[BEEF-vdW] YbRu2Si2 (100) (space group #139), thickness t = 4.1 Å (remark: doubtful: it includes the strain energy of another functional's geometry): surface energy = 2.0 J/m2